Q: What does DFT-PBEsol give for interstitial F at the metastable form of the coincidence interface of IrAl(110) with O-terminated α-quartz SiO2(0001) (one solute atom per 1.27 nm², matched at 10:6 surface cells, rotated by 0°, SiO2 strained by 1.4% and -0.6%) (remark: the same calculation in r2SCAN missed its lab check; an idealized interface, with no sites tried inside the SiO2; the partner has distorted; the clean interface may be only metastable; the conductor would break within itself first; the fracture surfaces are metastable; the bare oxygen-rich face may have a lower form)?
A: The Rice-Wang change in work of separation per solute atom, solute on the IrAl fracture surface (negative if embrittling) is -1.62 eV.

Task: estimate the r2SCAN+rVV10//rev-vdW-DF2 result for SiCl2SiCl3* dissociation to SiCl3* + SiCl2* on NiSi2(111)-Si (remark: the same calculation in rev-vdW-DF2 missed its lab check; further bonds break past the saddle).
Answer: barrier height from the adsorbed reactant to the transition state 0.72 eV

Task: estimate the RPBE result for chlorine migration along a Σ5 [001](310) symmetric tilt grain boundary of bcc-Mo (remark: the same calculation in r2SCAN missed its lab check).
Answer: Q along [001] (formation + migration) 1.07 eV, Q along [1-30] (formation + migration) 1.07 eV, activation energy in the easiest direction minus the bulk value -1.92 eV and activation enthalpy of s·δ·D_gb relative to volume diffusion, lowest-energy direction -3.47 eV

Q: What does DFT (r2SCAN) give for Hf0.5Zr0.5O2:Ti (Pca2₁, Ti on 6.25% of cation sites) ((001) film, biaxial strain ε = -3%, one Hf15Zr15Ti2O64 quasirandom cell, lowest-lying unconstrained +P to −P path found, 32 f.u.) (remark: not checked against measurements; the path passes a structure below both polar states)?
A: The ferroelectric switching barrier is 27.3 meV per formula unit.

Q: What does DFT (r2SCAN) give for InAs (F-43m) (in tension along [110], other stresses relaxed)?
A: The strain energy at 1% tensile strain is 0.7 meV per atom, the strain energy at 2.5% tensile strain is 4.1 meV per atom, the strain energy at 5% tensile strain is 15.8 meV per atom, the strain energy at 7.5% tensile strain is 33.8 meV per atom, the strain energy at 10% tensile strain is 57.1 meV per atom and the strain energy at 12.5% tensile strain is 84.7 meV per atom.

Q: What does one-shot HSE06 on r2SCAN+rVV10 orbitals and geometries give for a freestanding (110)-oriented film of rocksalt AlN (Fm-3m, 10 cation layers thick) (before adsorption) (remark: not checked against measurements; the k-mesh can miss a band edge)?
A: The mean electron affinity χ of the two faces, referenced to the bulk conduction band minimum is 0.08 eV.

Task: estimate the B2GP-PLYP-D3(BJ)//ωB97X-D3(BJ) result for the gas-phase dissociative ionization e⁻ + ZrOI → ZrO⁺ + I + 2 e⁻ (remark: not checked against measurements).
Answer: 0 K thermochemical limit for the reaction 10.27 eV

Q: What does HISS give for an As dangling bond with two Ga and one Al back bonds near the interface between Al2O3 and As-terminated GaAs(001) (1.0 Å into the GaAs from interface 2, the lower As-terminated (001) face of GaAs against Al2O3, total charge 0, reaction: As• + H2O → As-OH + H) (remark: one path at one site in one model; the released atom ends up bonded, not free; an end point may not be fully relaxed; the end is hardly a minimum; the path dips below its start; the reactants have a lower arrangement; the products have a lower arrangement; not checked against measurements)?
A: The energy difference between final and initial states, E_f − E_i is 1.09 eV.

Q: What does DFT (LDA) give for h-BN-like Al0.75Sc0.25N with 16.7% Ga substitution on the cation sublattice, layers constrained to be planar (film constrained in plane to the (0001) net of the wurtzite phase, equibiaxial strain -3%, alloy modeled by one Al28Sc12Ga8N48 SQS) (remark: not checked against measurements)?
A: The relative energy with respect to the wurtzite film is 545.1 meV per formula unit.

Task: estimate the DFT-PBEsol result for the band of the scissor of PH2 bonded to Si (one mode per cell) at the reacting site after the step PH3(g) → PH2* + H* (at the two atoms of one dimer (bare Si and bare C)) on bare Si(001) slab with the (2×1) reconstruction (2.4 nm² supercell) (remark: the product may have lower forms).
Answer: harmonic frequency 1023 cm⁻¹

Task: estimate the PBEsol ΔSCF on r2SCAN+rVV10 geometries result for a C atom (bonded to 3 H and Si; one of 3 alike) of intact adsorbed SiMe3(OH) on clean CoSi2(111) with the surface stacking sequence Si/Co/Si (adsorbed at a surface density of 0.91 × 10¹⁴ per cm²) (remark: not checked against measurements; the hole is probably overscreened in this small cell).
Answer: core-level C 1s binding-energy shift (relative to C bonded to 3 H and Si in gaseous SiMe3(OH), after adding the adsorbate-free surface's work function) -0.11 eV

Task: estimate the DFT (r2SCAN) result for 4H-SiC (P63mc) with Te on 2.78% of the Si sites (1.3×10²¹ cm⁻³) (periodic array of neutral dopants, site beside 4 C (quasi-cubic), at the undoped r2SCAN lattice, site symmetry m, no spin-orbit coupling) (remark: not checked against measurements).
Answer: calculated band gap E_g of the undoped host 2.605 eV

Task: estimate the rev-vdW-DF2//r2SCAN+rVV10 result for the removal of one surface atom as H2O(g) on HBr/a-HfO2 (coverage 7.5 nm⁻², clean starting surface) (surface unit cell of 1.20 nm²) (remark: not checked against measurements; a rebuilt layer, which a real surface needn't reach; an upper bound; one patch of a glass that a learned potential made).
Answer: energy cost of removal at the easiest site found, with any ligands abstracted from the surface 1.27 eV

Q: What does DFT-PBEsol give for the band of the Si-O stretch of O bonded to C and Si (mixed with the motion of the slab's own bonds; O-C stretch of CH3 bonded to O; 8 modes per cell) on OCH3-terminated α-cristobalite SiO2(101) (4.9 OCH3/nm²) (1.6 nm² supercell)?
A: The avg. bond length (stretching bonds) is 1.627 Å.

Q: What does r2SCAN on r2SCAN+rVV10 geometries give for the reaction Si-O + HBr → Si-Br + H-O of one molecule with one Si-O bond in amorphous Si2N2O (lowest found in a search over such bonds) (remark: barely checked against measurements; a learned potential made the glass; probably about 0.2 eV too low, to judge by coupled cluster on molecules; the attacked bond doesn't fully break)?
A: The transition-state energy relative to the gas-phase molecule and pristine glass is 0.91 eV.

Q: What does HSE06 on r2SCAN geometries give for an In atom (bonded to 6 O; 2.64 Å from the defect) at interstitial H (charge +1; as a hydroxyl; nearest metals Zn at 2.4 Å, Zn at 2.4 Å, In at 2.6 Å, Zn at 2.7 Å and In at 2.9 Å) in a-InGaZnO4 cooled at a rate of 3 × 10¹² K/s (remark: such values missed their lab check, which had only other elements; a learned potential made the glass)?
A: The ¹¹⁵In quadrupolar coupling constant C_Q is -171 MHz.

Task: estimate the RPBE on rescaled r2SCAN geometries result for a freestanding [111]-oriented nanowire, 0.94 nm in diameter, of TiN (Fm-3m) (Ti27N27 per period, 54 atoms in total) (remark: this method missed its lab check on elements' work functions).
Answer: Φ 3.22 eV

Task: estimate the HSE06 on r2SCAN geometries result for an O atom (neighbours In at 2.03 Å (which has 5 O), In at 2.06 Å (4 O), Zn at 2.06 Å (5 O); 3.49 Å from the defect) at an O vacancy holding one H (charge 0; as H on metal; the missing O was bonded to 1 In and 2 Zn; nearest metals Zn at 1.8 Å, Zn at 2.2 Å, Zn at 2.8 Å, In at 3.0 Å and Zn at 3.3 Å) in amorphous In-Ga-Zn oxide (In:Ga:Zn = 1:1:2) (remark: not checked against measurements; a learned potential made the glass; it may ionize in a larger cell; this form is never the stable one in HSE06).
Answer: oxygen-17 isotropic hyperfine coupling (HFC) -75.0 MHz, oxygen-17 principal hyperfine parameter A of smallest magnitude -57.0 MHz, ¹⁷O hyperfine coupling A_yy (intermediate-magnitude principal value) -58.0 MHz and largest-magnitude principal component of the oxygen-17 hyperfine interaction -109 MHz

Task: estimate the r2SCAN+rVV10 result for tetragonal (P42/nmc) Hf0.5Zr0.5O2 with Gd on 6.25% of the cation sites and compensating vacancies on 1.56% of the O sites (clamped to the polar phase's (111) plane at -2% biaxial strain, in its own lowest orientation, one quasi-random Hf15Zr15Gd2O63 cell) (remark: the tetragonal cell is distorted, and is tetragonal only on average).
Answer: effective coordination number of O 3.3 and mean bond length at O sites 2.143 Å

Task: estimate the RPBE on r2SCAN geometries result for the midway position of the rigid shift by 1/6[11-2] across (111) in a random face-centred cubic Cu0.917Zn0.083 alloy (neglecting segregation) (remark: not checked against measurements).
Answer: GSFE 142 mJ/m²

Task: estimate the LDA on r2SCAN+rVV10 geometries result for a short-circuited Hf(0001)/HfO2(001)/Hf(0001) capacitor with a polar Pca2_1 film (t = 8 cation layers, hcp Hf strained to film, monodomain, abrupt interfaces, P = 0 for cubic fluorite) (remark: the same calculation in r2SCAN+rVV10 missed its lab check; the electrode is strained by up to 5.6%; includes any change in the interface's bonding).
Answer: electron barrier change ΔΦ_n upon polarization switching (away from the electrode minus toward it) -0.42 eV

Task: estimate the DFT-PBEsol result for rutile-phase TiO2 containing 2 La in place of Ti and 1 vacant O site per 12 formula units (lowest-energy configuration in the search, zero-stress geometry, symmetry P1, a ≤ b along the parent rutile axes) (remark: not checked against measurements; the rutile cell is probably only metastable; the rutile cell is partly reconstructed; the rutile cell can't hold a distortion that may lower it; an anion lies between two sites, so this means little; undoped rutile TiO2 comes out much too soft; includes local shifts around the defects).
Answer: average Ti polar off-centering along a 0.123 Å, mean polar displacement Δ_Ti along b 0.142 Å and c component of the average Ti polar displacement 0.084 Å

Task: estimate the ωB97M-V//ωB97X-D3(BJ) result for the gas-phase ion-pair formation e⁻ + Fe(C2Me2)(CO)3 → Fe(CO)3⁻ + MeC≡CMe⁺ + e⁻ (C2Me2: 2-butyne) (remark: not checked against measurements; the double hybrid and the other functionals disagree; a ground state's spin is unsure).
Answer: 0 K thermochemical limit for the reaction 9.50 eV

Q: What does transition-state theory on r2SCAN+rVV10 give for the etch step *Al + *OH + HF(g) + NH3(g) → *Al-F + H2O(g) + NH3(g) (HF turning OH into H2O, with NH3 as the proton's relay) on hydroxylated Al2O3(0001) facet (alpha phase, bridge-site OH at 15.3 per nm²) (surface unit cell of 1.37 nm²) (remark: not checked against measurements; a lower path may exist; a surface atom is also pulled from its site; the products lie above the transition state)?
A: The common logarithm of the elementary-step rate constant in s⁻¹ at 25 °C, referenced to the adsorbed state is -16.5, the common logarithm of the elementary-step rate constant in s⁻¹ at 250 °C, referenced to the adsorbed state is -4.5 and the common logarithm of the elementary-step rate constant in s⁻¹ at 600 °C, referenced to the adsorbed state is 1.9.